Computed values

r2SCAN+rVV10 gives hexagonal MoS₂ (molybdenum sulfide) (P6₃/mmc) (2H, tensile loading ∥ [101̄0], uniaxial stress state) a d(Mo–S) of the most stretched bond at tensile strain ε = 12.5% of 2.536 Å, a d(Mo–S) of the most stretched bond at tensile strain ε = 15% of 2.569 Å, a d(Mo–S) of the most stretched bond at tensile strain ε = 17.5% of 2.606 Å, a d(Mo–S) of the most stretched bond at tensile strain ε = 20% of 2.647 Å, a d(Mo–S) of the most stretched bond at tensile strain ε = 22.5% of 2.694 Å and a d(Mo–S) of the most stretched bond at tensile strain ε = 25% of 2.747 Å.